Simulation summary

low-density amorphous InGaZnO4 (5.53 g/cm³), Zn atom (bonded to 4 O; 2.90 Å from the defect) at interstitial H (charge +1; as a hydroxyl; nearest metals Zn at 2.5 Å, Ga at 2.7 Å, In at 2.8 Å, Zn at 2.9 Å and Zn at 3.0 Å) / r2SCAN (remark: such values missed their lab check; a learned potential made the glass) / quadrupole coupling C_Q of ⁶⁷Zn: 31.0 MHz / field-gradient asymmetry η: 0.49